Computed values

formula & symmetry & system & method & remark & surface energy γ [J/m2] \\
\hline
(010)-oriented AgCu$_5$ surface & #65 & 10.9 Å slab & SevenNet-l3i5 (machine-learned potential) & - & 1.60 \\
PdAuSb2 & P-3m1 & (10-10) surface, 7.4 Å film & MACE-MPA-0 (machine-learned potential) & - & 0.41 \\
(101)-oriented CaAg$_4$Zn$_2$ surface & #139 & 12.5 Å slab & r2SCAN meta-GGA & - & 1.00 \\
(101)-oriented PdNiSn$_4$ surface & #123 & 11.0 Å slab & DFT (PBEsol) & - & 0.68 \\
MgCdO2 & Pmmn & (010) surface, 9.0 Å film & HSE06 hybrid DFT & - & 0.67 \\
CaFeIrP2 & I-4m2 & (100) surface, 3.9 Å film & HSE06 hybrid DFT & doubtful: it includes the strain energy of another functional's geometry & 0.91 \\
BaSn2Te3 & P-1 & (010) surface, 20.9 Å film & r2SCAN meta-GGA & doubtful: it includes the strain energy of another functional's geometry & 0.23 \\
(10$\bar{1}$0)-oriented Zr$_2$N surface & #164 & 14.1 Å slab & WC & doubtful: it includes the strain energy of another functional's geometry & 2.41 \\
(010)-oriented TiV$_4$Cr surface & #12 & 6.2 Å slab & HSE06 hybrid DFT & doubtful: it includes the strain energy of another functional's geometry & 2.62 \\
scrutinyite (PbO$_2$) & - & (010) facet, 5.9 Å slab & r2SCAN meta-GGA & - & 1.05 \\
(11$\bar{2}$0)-oriented Hf$_2$TiSiC$_4$ surface & #156 & 8.5 Å slab & MACE-MPA-0 (machine-learned potential) & - & 1.49 \\
(10$\bar{1}$0)-oriented TiCoAl surface & #189 & 13.9 Å slab & DFT (PBEsol) & - & 2.37 \\